DFT results

LAK + defect scattering theory predicts that silicon on the vanadium site in hexagonal VSi2 in P6_222 (remark: not checked against measurements; only the initial slope, as a whole at.% may add far less) has an orientationally averaged specific residual resistivity (dilute limit) of 66.4 μΩ cm per at.%.
r2SCAN predicts that an O atom (bonded to 4 Ga; to 3 Ga without the defect; 4.00 Å from the defect) at an O vacancy holding one H (charge -1; as H on metal; the missing O was bonded to 3 Ga; nearest metals Ga at 1.6 Å, In at 1.8 Å, Ga at 2.1 Å, Ga at 3.1 Å and Ga at 3.4 Å) in In-Ga-O in the amorphous phase (In:Ga at. ratio 1:5) (remark: not checked against measurements; a learned potential made the glass; metals trap two of the electrons, and in HSE06 such forms are almost never as stable as charge +1; without the cell's charged background, about 0.2 eV higher per unit of positive charge; with the core hole its sign may differ) has an initial-state oxygen 1s core-electron binding energy minus its mean value in the film without defects of 0.41 eV and an initial-state contribution to the O 1s binding energy shift, referenced to the same atom with no defect present of 0.51 eV.
r²SCAN+rVV10 predicts that the removal of one surface atom as CuH(g) on H/Cu(110) with 11.2 H atoms nm⁻² adsorbed on the originally clean surface (0.72 nm² slab cell) (remark: not checked against measurements; an upper bound) has an energy required for removal at the least strongly held site found, any ligands being taken from the surface of 4.13 eV.
PBEsol gives the band of the rock of CH3 bonded to Si (the highest in wavenumber of 3 such; 3 modes per cell) at the reacting site after the step Si-H* + SiMe3(NMe2) → Si-SiMe3* + HNMe2 on Si(111):H with one H on every atop site (1.2 nm² per periodic cell) (remark: the product may have lower forms) an intensity-weighted harmonic frequency ΣI_iω_i/ΣI_i of 820 1/cm.
PBEsol + defect scattering theory predicts that off-center B_Nb in hexagonal NbSi2 in P6_222 (remark: not checked against measurements) has an orientationally averaged specific residual resistivity (dilute limit) of 61.7 μΩ cm per at.%.
r2SCAN gives shear displacement of 1/2[1-10] across the (111) slip plane in cubic ZnSe in F-43m (shuffle-set slip, 2×10²⁰ valence-band holes per cubic centimeter) a slip vector magnitude of 4.007 angstrom.
HISS predicts that interstitial H near the interface of amorphous Al2O3 on amorphous In3GaZn2O8 (3.2 Å into the amorphous Al2O3 from interface 1, bonded to 1 O at charge +1, bonded to 3 Al at charge -1, Fermi level at the VBM of amorphous In3GaZn2O8, against H2 molecules) (remark: one site in one model; not checked against measurements) has a defect formation energy E_f for q = +1 of -3.37 eV, a defect formation energy E_f for q = 0 of 2.59 eV and a defect formation energy E_f for q = -1 of 5.36 eV.
ωB97X-D3(BJ) predicts that gaseous SnMe3(NHMe)⁻ (doublet, anion of: trimethyl(methylamido)tin) (remark: the ion is at best metastable) has a maximum C-Sn-N angle of 167 degrees.
LAK on r²SCAN geometries gives Si3Ge in the P-4m2 structure with 2.08% substitution of Ge by Al (2.5×10²⁰ cm⁻³) (periodically doped ordered alloy, neutral impurities, r2SCAN cell parameters from before doping, excluding SOC) (remark: not checked against measurements) a relative band velocity at E_F (doped/undoped, with the dopant-array band-folding correction) of 0.98, a spectral weight of the unfolded band at the Fermi surface of 93 %, an Al-projected weight of the band at E_F of 1.5 % and a contribution of the replaced host atom to the band at the Fermi surface before doping of 0.7 %.
PW6B95-D3(BJ)//ωB97X-D3(BJ) predicts that the reactant complex of the gas-phase oxidative addition Ir(MeCp) + HCl → IrH(MeCp)Cl (spin multiplicity 3) (remark: not checked against measurements; strong spin-orbit coupling is left out) has a H_rel (298 K, separated reactants as zero) of -81.2 kJ/mol.
HSE06 predicts that mercury replacing gallium in monoclinic InGaZnO4 in P2/m (no cation disorder, lowest-energy defect geometry at each charge) (remark: not checked against measurements) has a (0/-1) defect level above the top of the valence band of 1.20 eV, a rate of change with pressure of E_T − E_V for the (0/-1) level of 9 meV/GPa and a rate of change with pressure of E_C − E_T for the (0/-1) level of 14 meV/GPa.
r²SCAN on rescaled PBEsol geometries gives a free-standing 2.4 nm thick (110) film of CoAl in Pm-3m (12 atomic layers, 300 K, current along [001]) (remark: not checked against measurements) a G_ball/W (ΔE_F = -0.2 eV) of 16.4 G₀/nm, a G_ball/W (ΔE_F = -0.1 eV) of 16.2 G₀/nm, a G_ball/W (ΔE_F = +0.1 eV) of 15.9 G₀/nm and a G_ball/W (ΔE_F = +0.2 eV) of 18.8 G₀/nm.